DFT results

[r2SCAN+rVV10] Cs2Na2ZnAs2 in R-3m: enthalpy of formation = -0.5 eV per atom
[r2SCAN] cubic LaPdCu₄ in F4̄3m, #216: enthalpy of formation = -0.3 eV per atom
[r2SCAN+rVV10] monoclinic C₁₁H₁₁BrO₂S in Cc, #9: enthalpy of formation = -0.1 eV per atom
[r2SCAN] orthorhombic Cr₄RhIr₃ in Pmma, #51: enthalpy of formation = -0.2 eV per atom
[r2SCAN+rVV10] hexagonal Na₃Sb in P6₃/mmc, #194: enthalpy of formation = -0.6 eV per atom [experiment: formation enthalpy -47.2 kcal/mol, or -0.512 eV/atom (Na3Bi type, 298 K)]
[r2SCAN] K2H2P2O6·H2O in P21/c: enthalpy of formation = -1.8 eV per atom
[r2SCAN] Ca6N3Br2F in P-3m1: enthalpy of formation = -1.8 eV per atom
[r2SCAN] hexagonal SrMg₆Ga₄ in P6̄m2, #187: enthalpy of formation = -0.2 eV per atom
[r2SCAN] phenacite-type Li₂WO₄: enthalpy of formation = -2.4 eV per atom [experiment: formation enthalpy -1603.7 kJ/mol, or -2.3745 eV/atom (hexagonal, 298 K)]
[r2SCAN] tetragonal ZrNbC₂ in P4/mmm, #123: enthalpy of formation = -0.8 eV per atom
[r2SCAN] Mo2CrSi6 in C222: enthalpy of formation = -0.4 eV per atom
[r2SCAN] monoclinic Mg₂Cu₂Ge in C2/c, #15: enthalpy of formation = -0.1 eV per atom
[r2SCAN] monoclinic KTlV₂O₆ in C2/c, #15: enthalpy of formation = -2.3 eV per atom
[r2SCAN] orthorhombic U₂Sn₂S₇ in Imm2, #44: enthalpy of formation = -1.1 eV per atom
[r2SCAN+U] Na2BaFeV2O8 in C2/m: enthalpy of formation = -2.5 eV per atom
[r2SCAN+rVV10] C7H5BF2O3 in P21/c: enthalpy of formation = -0.7 eV per atom
[r2SCAN] orthorhombic Sc₃CoAu in Fmmm, #69: enthalpy of formation = -0.4 eV per atom
[r2SCAN+rVV10] rhombohedral Na₂BeSnCl₆ in R3, #146: enthalpy of formation = -1.7 eV per atom
[r2SCAN] trigonal CsKSiF₆ in P312, #149: enthalpy of formation = -3.4 eV per atom
[r2SCAN] CuCoOS in P21/m: enthalpy of formation = -0.3 eV per atom
[r2SCAN] BaNi3Ag2 in P6/mmm: enthalpy of formation = 0.2 eV per atom
[r2SCAN] tetragonal ScMgIr in I4mm, #107: enthalpy of formation = -0.6 eV per atom
[r2SCAN] Ca4MgNb3N8 in R-3m: enthalpy of formation = -1.3 eV per atom
[r2SCAN] Ti8MoAl2 in C2/m: enthalpy of formation = -0.2 eV per atom